PET-OMAD-S (machine-learned potential) run on TiAg2Sb (P4/mmm) finished: bulk modulus = 102 GPa
DFT (r2SCAN) run on KTlTeSe4 (Cm) (remark: doubtful) finished: hole eff. mass (directional harmonic avg.) = 0.719 m_e
DFT-PBEsol run on KSnAs (P3m1) finished: bulk modulus = 27 GPa
WC run on KCaBr3 (potassium calcium bromide) (Cmcm) finished: volume = 31.6 Å^3/atom